Computed values

TaW7 [P-4m2] was studied in r2SCAN+SOC, where its N(E) within ~0.4 eV of E_F equals 0.459 states/eV per atom.
HfZr7S4 [Cm] was studied in DFT-r2SCAN, where its V/N equals 20 Å3/atom.
The (100) surface of orthorhombic BaZn2Al5 [Immm] (d_slab = 8.5 Å) was studied in DFT-HSE06, where its vacuum work function equals 3.7 eV.
A (10-11) thin film of Ta5Nb2Ni6 (~8 Å thick, indexed on the ordered crystal's axes, outermost Nb replaced by V) was studied in DFT-r2SCAN, where its vacuum work function equals 4.5 eV.